{"formula": "a-InGaZnO (In:Ga:Zn = 2:1:1)", "case": "O atom (bonded to 2 In and 1 Ga; 2.76 Å from the defect) at an O vacancy (charge +2; the missing O was bonded to 2 Ga and 1 Zn; nearest metals Ga at 1.8 Å, Zn at 1.9 Å, Ga at 2.7 Å, Ga at 2.7 Å and Ga at 3.4 Å)", "xc": "LAK on r²SCAN geometries", "remark": "such values missed their lab check; a learned potential made the glass", "¹⁷O quadrupolar coupling constant C_Q [MHz]": 5.38}
{"formula": "amorphous In-Zn oxide (In:Zn = 5:1)", "case": "O atom (bonded to 4 In; 3.99 Å from the defect) at an O vacancy holding one H (charge -1; as H on metal; the missing O was bonded to 3 In; nearest metals In at 1.9 Å, In at 2.0 Å, In at 3.4 Å, In at 3.5 Å and Zn at 3.5 Å)", "xc": "HSE06 on r²SCAN geometries", "remark": "such values missed their lab check; a learned potential made the glass; it may ionize in a larger cell; metals trap two of the electrons, and in HSE06 such forms are almost never as stable as charge +1", "¹⁷O quadrupolar coupling constant C_Q [MHz]": 0.83}
{"formula": "a-InGaO (In:Ga = 1:1)", "case": "O atom (neighbours Ga at 1.88 Å (which has 4 O), Ga at 1.89 Å (5 O), Ga at 1.92 Å (4 O); 2.36 Å from the defect) at interstitial H (charge -1; as H on metal; nearest metals Ga at 1.7 Å, Ga at 2.0 Å, In at 3.1 Å, In at 3.1 Å and In at 3.3 Å)", "xc": "HSE06 on r²SCAN geometries", "remark": "such values missed their lab check; a learned potential made the glass; usually not the lowest form at this charge", "¹⁷O quadrupolar coupling constant C_Q [MHz]": 4.73, "EFG asymmetry parameter η": 0.31}
{"formula": "a-InZnO (In:Zn = 1:1)", "case": "O atom (bonded to 4 In; 3.80 Å from the defect) at interstitial H (charge -1; as a hydroxyl; nearest metals In at 2.5 Å, In at 2.5 Å, In at 2.7 Å, Zn at 2.8 Å and In at 2.9 Å)", "xc": "HSE06 on r²SCAN geometries", "remark": "such values missed their lab check; a learned potential made the glass; it may ionize in a larger cell; metals trap two of the electrons, and in HSE06 such forms are almost never as stable as charge +1", "¹⁷O quadrupolar coupling constant C_Q [MHz]": 2.57}
{"formula": "a-GaZnO (Ga:Zn = 1:1)", "case": "O atom (bonded to 2 Ga and 1 Zn; 2.93 Å from the defect) at an O vacancy holding two H (charge +2; as one H on metal and a hydroxyl; the missing O was bonded to 2 Ga and 1 Zn; nearest metals Ga at 1.8 Å, Zn at 2.2 Å, Ga at 2.9 Å, Zn at 3.1 Å and Ga at 3.2 Å)", "xc": "LAK on r²SCAN geometries", "remark": "such values missed their lab check; a learned potential made the glass", "¹⁷O quadrupolar coupling constant C_Q [MHz]": 4.75}
{"formula": "a-Ga2O3", "case": "O atom (bonded to 3 Ga; 3.87 Å from the defect) at interstitial H (charge -1; as a hydroxyl; nearest metals Ga at 2.4 Å, Ga at 2.5 Å, Ga at 2.6 Å, Ga at 2.6 Å and Ga at 2.9 Å)", "xc": "r²SCAN", "remark": "such values missed their lab check; a learned potential made the glass; metals trap two of the electrons; includes a lasting rearrangement of the glass", "¹⁷O quadrupolar coupling constant C_Q [MHz]": 5.20, "EFG asymmetry parameter η": 0.64}
{"formula": "a-InGaZnO (In:Ga:Zn = 3:2:1)", "case": "O atom (bonded to 2 In, 1 Ga and 1 Zn at 1.85 to 2.43 Å), sample 8, generated by quenching, no defect introduced", "xc": "LAK on r²SCAN geometries", "remark": "such values missed their lab check; a learned potential made the glass", "¹⁷O quadrupolar coupling constant C_Q [MHz]": -3.08}
{"formula": "a-InGaO (In:Ga = 1:5)", "case": "O atom (bonded to 3 Ga; 3.90 Å from the defect) at interstitial H (charge +1; as a hydroxyl; nearest metals Ga at 2.5 Å, Ga at 2.6 Å, In at 2.7 Å, Ga at 3.2 Å and Ga at 3.4 Å)", "xc": "r²SCAN", "remark": "such values missed their lab check; a learned potential made the glass; includes a lasting rearrangement of the glass", "¹⁷O quadrupolar coupling constant C_Q [MHz]": 3.76, "EFG asymmetry parameter η": 0.53}